Simulation summary

Compound, System, Method, Remark, Isotropic component of the ⁹¹Zr hyperfine tensor [MHz]
baddeleyite (zirconium(IV) oxide), "Ta atom occupying a Zr lattice site next to a H interstitial (Ta_Zr–Hᵢ), charge +1, spin 1/2, about C1 symmetry, nucleus: Zr with 7 O at 2.05 to 2.28 Å, 3.43 Å from the atom with the most spin", r2SCAN on HSE06 geometries, hardly checked against measurements for such a metal; this charge is never the stable one; the isotropic part is numerically unsure by about 3 MHz; the isotropic part lacks core polarization; in a test radical the isotropic part was over 25% off the all-electron value, -3.25